{"compound": "Fe₄Ni₅Pd", "space_group": "Pmmm", "method": "DFT (PBEsol)", "heat of formation [eV/atom]": -0.03}
{"compound": "Na2Li2IrO4", "space_group": "C2/m", "system": "(001) surface, 6.0 Å film", "method": "hybrid DFT (HSE06)", "remark": "doubtful: a missing or small moment may come from starting with too little spin, or none", "work function [eV]": 3.34}
{"compound": "As₂Ga₅PSb₂(010) slab", "space_group": "Cm", "system": "4.1 Å thick film", "method": "PBEsol+D3(BJ)", "CBM depth below vacuum [eV]": 3.61}
{"compound": "Cu₂GaTi(110) slab", "space_group": "Fm3̄m", "system": "8.4 Å thick film", "method": "hybrid DFT (HSE06)", "N(E) within ~0.2 eV of EF [states/eV per atom]": 0.366}
{"compound": "CNTa₂(110) slab", "space_group": "Cmc2₁", "system": "12.4 Å thick film", "method": "vdW-DF3-opt2", "N(E) within ~0.2 eV of EF [states/eV per atom]": 0.476}
{"compound": "AlGaIn₂Sb₄", "space_group": "Amm2", "system": "substitutional Zn on the In site (Zn_{In}), site fraction 1/8", "method": "DFT-LDA", "computed HOMO-LUMO gap [eV]": 0.000}
{"compound": "HfPtS₈Sn₂", "space_group": "P3m1", "method": "vdW-DF", "computed maximum bandgap in the neighbourhood of the Fermi energy [eV]": 0.915, "computed HOMO-LUMO gap [eV]": 0.915}
{"compound": "CuNb₈Rh₇", "space_group": "Fmmm", "system": "near configuration", "method": "DFT (r2SCAN)", "minimum distance between the two copper atoms [Å]": 2.828}